zinc-blende InP (space group F-43m), P on In's site next to a vacancy of In, charge -1; r²SCAN; QTAIM charge of a single P atom 1.1 Å away from the defect centre -0.36 e; QTAIM charge of a single P atom 2.1 Å away from the defect centre 0.04 e; mean QTAIM charge q(P) of 2 atoms 3.0 Å from the centre of the defect -0.65 e; mean QTAIM charge q(P) of 2 atoms 3.1 Å from the centre of the defect -0.56 e; mean QTAIM charge q(In) of 2 atoms 3.4 Å from the centre of the defect 0.81 e; mean QTAIM charge q(In) of 2 atoms 3.5 Å from the centre of the defect 0.79 e